Compound & Case & Theory & Remark & Result \\
\hline
gaseous TaMeCl3⁻ & triplet, anion of: trichloro(methyl)tantalum & ωB97X-D3(BJ) & a ground state's spin is unsure & Hirshfeld charge on the Ta atom 0.33 e; Hirshfeld charge on the methyl ligand -0.29 e; Hirshfeld charge on each Cl atom -0.34 e; Hirshfeld spin population on the Ta atom 1.60; Hirshfeld spin population on the methyl ligand 0.08; Hirshfeld spin population on each Cl atom 0.10 \\
beta-Si$_{3}$N$_{4}$ & $\mathrm{Sb_{N}}$ defect, charge +1, spin 1/2, on the N site with 3 Si at a mean 1.74 Å, about Cs symmetry, nucleus: N with 3 Si at 1.75 to 1.76 Å, 2.69 Å from the atom with the most spin, mean of 2 alike & DD-PBE0 on HSE06 geometries & this charge is never the stable one & isotropic ¹⁴N hyperfine coupling a 24.5 MHz; axial ¹⁴N hyperfine coupling b (A∥ = a + 2b) 6.44 MHz; quadrupole coupling eQVzz/h of ¹⁴N -2.08 MHz; net spin on the atom (in its Voronoi cell) 0.123 electrons \\
single Pd atom on freestanding pristine monolayer 1T-PtS$_{2}$ & at the site where it adsorbs & r2SCAN+rVV10 & - & Bader charge of Pd 0.26 e; Hirshfeld moment of Pd 0.00 μB; net spin moment 0 μB; shortest Pd-S distance 2.43 Å; shortest Pd-Pt distance 2.78 Å \\
elementary step AlH$_{2}$(acac)* → AlH$_{2}$* + acac* over the Ir(111) slab & acac: acetylacetonate & r2SCAN+rVV10//rev-vdW-DF2 & the same calculation in rev-vdW-DF2 missed its lab check; a bond is so stretched that an adsorbate may be little more than its pieces; the path may rise further; the barrier may be far too high, as the path may not begin at the reactant's lowest pose; only an estimate, as no saddle converged & activation barrier from the adsorbed reactant 3.96 eV \\
freestanding rutile-type TiO$_{2}$ (P42/mnm) nanosheet with (101) faces and a thickness of 6 cation layers & 3 adsorbed H$_{2}$O per face in a 2×1 cell (50 Å²) & one-shot HSE06 on r2SCAN+rVV10 orbitals and geometries & not checked against measurements; these methods wrongly put other TiO2 phases below rutile & energy relative to the bulk rutile (P42/mnm) phase and free H2O at 0 K 2.5 meV per cation \\
amorphous InGaZnO$_{4}$ quenched at 270 K/ps & In atom (bonded to 6 O at 2.05 to 2.32 Å), no defects, quench #6 & HSE06 on r2SCAN geometries & such values missed their lab check, which had only other elements; a learned potential made the glass & quadrupole coupling C_Q of ¹¹⁵In 192 MHz \\
bond scission of adsorbed HCN that gives CN* and H* on ruthenium (10-11) & - & rev-vdW-DF2 & - & C-H distance in the transition state (breaking bond) 1.44 Å; magnitude of the transition state's imaginary frequency (rigid slab) 725 cm-1; net Bader charge on the adsorbate in the transition state -0.84 e; zero-point correction to the forward barrier -0.13 eV \\
one Mg atom on unsupported monolayer h-BN with a hole formed by removing one N and its three neighbours, its 6 rim atoms replaced with O & - & HSE06+rVV10 on r2SCAN+rVV10 geometries & the same calculation in r2SCAN+rVV10 missed its lab check & binding energy (at its deepest site, against the free atom, positive if bound) 0.23 eV; energy relative to an adatom on the pristine sheet (at its deepest site) -0.07 eV \\
silicon (100) surface, 2×1 dimer reconstruction, with one hydrogen atom on each dimer atom & tricarbonyl(trimethylenemethane)ruthenium adsorbed on a full inhibitor layer of butylphosphonic acid (bound by BuPO3H2 + H* → PC4H10O3* + H2; 5.1 per nm²), less one molecule per cell,, A = 1.18 nm² per cell & HSE06-D3(BJ)//r2SCAN+rVV10 & not checked against measurements & molecular adsorption energy (negative if bound) -0.54 eV \\
clean (001) surface of silicon with 2×1 periodicity & reaction GeH4(g) → GeH3* + H* (dissociative adsorption) at neighbouring atoms of two dimers in one row (bare Ge and bare Ge), A = 2.36 nm² per surface cell & rev-vdW-DF2//r2SCAN+rVV10 & r2SCAN+rVV10 missed its lab check on barriers; a state with two lone dangling bonds may have a lower, spin-polarized form & activation barrier (from the adsorbed state) 0.56 eV; transition-state energy (relative to the separated reactants) 0.22 eV; reverse barrier 1.38 eV; overall barrier (largest rise from any state to a later one) 0.56 eV \\
gaseous ethyldimethylamine (NEtMe2) & C atom (bonded to 2 H, N and C), isolated molecule & HSE06 ΔSCF on r2SCAN+rVV10 geometries & - & core-level C 1s binding energy (from the vacuum level, calibrated to one measured line) 291.24 eV; core-level C 1s binding-energy shift (relative to C bonded to 4 H in gaseous CH4) 0.40 eV \\
charge-compensated Mn-doped tetragonal Hf$_{0.5}$Zr$_{0.5}$O$_{2}$ (P42/nmc) with Mn on 6.25% of cation sites and vacancies on 3.12% of O sites & no applied stress, one SQS realization with cell contents Hf$_{15}$Zr$_{15}$Mn$_{2}$O$_{62}$ & PBEsol & not checked against measurements & calculated band gap (counting any defect levels) 1.74 eV \\